According to hybrid DFT (HSE06), a B–vacancy defect pair (B_Be–V_O) in α-beryllia (remark: B_Be–v_O(-3) can rearrange into a lower defect; B_Be–v_O can rearrange into a lower defect) has a transition level above valence band (-1/-3) of 7.96 eV and a transition level below conduction band (-1/-3) of 1.61 eV.

At the DFT (r2SCAN) level, a (101)-oriented tetragonal ScCu₂Si₂ surface (space group #139) (terminated by a half-occupied layer of Sc, with Cu beneath) shows a surface energy of 1.67 J/m2.